Calculated properties

We ran B3LYP on hexagonal RbNiCl$_{3}$ (space group #194) (-0.75% isotropic strain within the (0001) plane) and found that its magnetic moment per atom is 0.40 μB/atom. We ran PBE on orthorhombic RuFe (space group #65) and found that its magnetic moment per atom is 1.68 μB/atom. We ran PBE+U on orthorhombic Li$_{4}$MnB$_{2}$O$_{6}$ (space group #58) and found that its magnetic moment per atom is 0.39 μB/atom. We ran rVV10 on MnSbS3 (space group R-3) (-1.6% biaxial strain in the (0001) plane) and found that its magnetic moment per atom is 0.00 μB/atom. We ran PBE on trigonal Fe$_{5}$CoSe$_{6}$ (space group #164) (uniaxial [11-20] strain of +1.5%, laterally clamped) and found that its magnetic moment per atom is 1.09 μB/atom. We ran r2SCAN on orthorhombic TiVO$_{4}$ (space group #47) (-1.5% biaxial strain parallel to (001), zero out-of-plane strain) and found that its magnetic moment per atom is 0.17 μB/atom. We ran PBE on orthorhombic LuMnFe$_{11}$ (space group #44) and found that its magnetic moment per atom is 1.51 μB/atom. We ran PBE on monoclinic NiSnV$_{2}$O$_{8}$ (space group #12) and found that its magnetic moment per atom is 0.17 μB/atom.